Calculated properties

Task: estimate the r2SCAN+rVV10 result for polar orthorhombic (Pca21) ZrO2 with Ga on 6.25% of the cation sites and compensating vacancies on 1.56% of the O sites ((001) film at -3% biaxial strain, one quasi-random Zr30Ga2O63 cell).
Answer: average effective coordination number of Ga 5.3, d_mean(Ga), bond length 1.962 Å, average effective coordination number of Zr 6.7, d_mean(Zr), bond length 2.120 Å, average effective coordination number of O 3.4 and d_mean(O), bond length 2.108 Å

Task: estimate the r2SCAN+rVV10 result for layered hexagonal (held flat) GaN with B on 4.17% of the cation sites (clamped to the wurtzite phase's (0001) plane at +2% biaxial strain, one quasi-random Ga46B2N48 cell).
Answer: average effective coordination number of Ga 3.3, d_mean(Ga), bond length 1.890 Å, average effective coordination number of B 3.0, d_mean(B), bond length 1.507 Å, average effective coordination number of N 3.0 and d_mean(N), bond length 1.843 Å

Q: What does r2SCAN+rVV10 give for antipolar orthorhombic (Pbca) Hf0.5Zr0.5O2 with Ga on 6.25% of the cation sites and compensating vacancies on 1.56% of the O sites (clamped to the polar phase's (111) plane at -3% biaxial strain, in its own lowest orientation, one quasi-random Hf15Zr15Ga2O63 cell)?
A: The average effective coordination number of Ga is 5.4, the d_mean(Ga), bond length is 1.993 Å, the average effective coordination number of Hf is 6.8, the d_mean(Hf), bond length is 2.112 Å, the average effective coordination number of Zr is 6.7 and the d_mean(Zr), bond length is 2.120 Å.

Task: estimate the r2SCAN+rVV10 result for wurtzite GaN with Zn on 16.7% of the cation sites and Si on 16.7% of the cation sites (stress-free, one quasi-random Ga32Zn8Si8N48 cell).
Answer: average effective coordination number of Ga 3.9, d_mean(Ga), bond length 1.935 Å, average effective coordination number of Zn 3.9, d_mean(Zn), bond length 2.007 Å, average effective coordination number of Si 3.9 and d_mean(Si), bond length 1.772 Å